DFT results

Within r2SCAN meta-GGA, ScHf8TiN12 (C2/m) is found to have an E_form of -1.90 eV per atom. Within r2SCANh, trigonal TlIn4Al6IrO18 (P312) is found to have a density ρ of 6.72 g/cm^3. Within r2SCAN+rVV10, GeSi4C5 (I-4) is found to have a V/N of 10.6 A^3/atom. trigonal LiTaTeO6 (P-31c) was studied in r2SCAN meta-GGA, where its K_0 equals 70 GPa. A (111)-oriented surface of tetragonal TiPt2Zn (I4/mmm) was studied in r2SCAN meta-GGA, where its workfunction equals 4.40 eV. monoclinic Cs2Sb3As3Te (P2_1/c) was studied in r2SCAN+rVV10, where its E_form equals -0.34 eV per atom. A (01-17)-oriented surface of trigonal Ta3C2 (P-3m1) was studied in r2SCAN meta-GGA, where its workfunction equals 4.00 eV. Within r2SCAN meta-GGA, a (011)-oriented surface of monoclinic LiCaYMoO6 (Pc) is found to have a γ_surf of 0.95 J m-2. Within r2SCAN meta-GGA, a (210)-oriented surface of cubic Mn6TiO8 (Fm-3m) is found to have a γ_surf of 1.06 J m-2. Within r2SCAN meta-GGA, trigonal CaY11Rh6Pt30 (P-3m1) is found to have a K_0 of 181 GPa. Within r2SCAN meta-GGA, KU2S2F4 (I4/mmm) is found to have a theoretical band-gap energy of 0.00 eV. Within HSE06 hybrid DFT, CaSi2Se5 (Cmce) is found to have a theoretical smallest direct gap of 2.81 eV.